Simulation summary

Measurements on undoped N4Zr3 (cubic (c-N4Zr3), I-43d) find a band gap of 1.6 eV. According to HSE, Re at the Zr position in c-N4Zr3 [I-43d, No. 220] (substitution level 1/12) has a calculated widest band gap in the vicinity of the Fermi level of 0.698 eV, a calculated E_gap (HOMO-LUMO) of 0.698 eV, a net spin magnetization integrated over the cell of 1 μ_B and a largest atomic spin magnetic moment of 0.671 μ_B. At the optPBE-vdW level, Au2HgSiSTe3 [Cm] shows a calculated energy band gap of 0.30 eV. According to HSEsol, NOZr6 [R-3, No. 148] has a density of states N(E) averaged over approximately EF ± 0.4 eV of 0.460 states/eV per atom. According to HSE, La at the vanadium position (12-fold site) in B2V3 [P4/mbm, No. 127] (substitution level 1/18) (remark: doubtful: it includes the strain energy of another functional's geometry) has a substitution energy of 7.40 eV. At the BEEF-vdW level, MgV2P2O10 [C2/m] shows a largest atomic spin magnetic moment of 0.991 μ_B. According to r²SCAN, GeNbSiTa2Zr [Imm2, No. 44] has a calculated energy band gap of 0.00 eV. According to HSE, Au at the Sc position (8-fold site) in Ge3Sc5 [P63/mcm, No. 193] (substitution level 1/20) has a density of states N(E) averaged over approximately EF ± 0.4 eV of 0.380 states/eV per atom. According to vdW-DF, a neutral vanadium monovacancy in CsN2V [Fd-3m, No. 227] (32-atom supercell, elemental reference states) (remark: doubtful: it includes the strain energy of another functional's geometry) has an E_form of 11.10 eV. According to HSE, the (010) face of Sc3SeTe [P21/m, No. 11] (3.9 Å slab) (remark: doubtful: it includes the strain energy of another functional's geometry) has a surface energy σ of 0.79 J/m². At the r²SCAN level, Cl6Fr2Ta [Fm-3m, No. 225] shows a V/N of 32.6 Å³ per atom. According to r²SCAN, the (010) face of NbO5Ta [P21/m, No. 11] (9.6 Å slab) has a conduction band minimum below the vacuum level of 3.97 eV. At the PET-OMat-S (machine-learned potential) level, neutral Ni on the Au site in AuNi4Tb [F-43m, No. 216] (24-atom supercell, elemental reference states) shows an E_form of 1.13 eV. According to GGA-PBEsol, Bi2O6Sr [P-31m, No. 162] has a median optical transition energy E_med of 7.062 eV. At the HISS level, Lu2Te3 [R-3] shows a calculated energy band gap of 1.91 eV. According to GGA-PBEsol, W substituting for V (14-fold site) in V2Ru3Fe3 [R3m] (1 in 8) has a substitution energy of 0.67 eV. According to r²SCAN, a neutral Ca monovacancy (site 2 of 2) in Ca3InN3 [Cmcm, No. 63] (28-atom supercell, elemental reference states) has an E_form of 6.17 eV. According to GGA-PBEsol, CuS3SrY [P21/m, No. 11] (remark: without LO-TO splitting) has a highest-frequency Γ mode without LO–TO splitting of 307 cm^-1. According to r²SCAN, ordered In0.25Al0.75As [P3m1, No. 156] has a lattice parameter a of 4.076 Å and a lattice parameter c of 13.44 Å. According to optB88-vdW, B substituting for Se (3-fold site) in LaRh6Se8 [R-3] (1 in 16) (remark: doubtful: it includes the strain energy of another functional's geometry) has a substitution energy of 1.71 eV. According to GGA-PBEsol, the (110) face of Co4Sc5Sn [P4/mmm, No. 123] (8.7 Å slab) has a work function of 3.86 eV. According to r²SCAN+rVV10, the (10-10) face of Co3SiTi2 [P63/mmc, No. 194] (4.1 Å slab) has a density of states N(E) averaged over approximately EF ± 0.2 eV of 0.971 states/eV per atom. According to HISS, AlBInSb3 [Imm2, No. 44] has a V/N of 26.5 Å³ per atom. According to MACE-MPA-0 (machine-learned potential), Ti8TaWCo6 [I4/mmm] has an incompressibility of 164 GPa. At the r²SCAN level, Ge substituting for Ga (site 5 of 5) in InGa5As4Sb2 [P3m1] (1 in 15) shows a calculated E_gap (HOMO-LUMO) of 0.000 eV.